Calculated properties

r2SCAN+rVV10 predicts that neodymium-doped tetragonal ZrO2 (space group P42/nmc) with Nd on 6.25% of its cation sites and compensating vacancies on 1.56% of its O sites (Zr30Nd2O63 SQS supercell, one configuration, matched to the polar phase's (111) plane at +2% biaxial strain, own lowest-energy orientation) (remark: the tetragonal cell is distorted, and is tetragonal only on average) has a Bader charge of Nd (average) of 2.22 e, a Bader charge of Zr (average) of 2.69 e and a Bader charge of O (average) of -1.35 e.